When Na5NpO6 (C2/m, #12) is calculated with DFT-r2SCAN, the formation energy per atom is -2.27 eV/atom.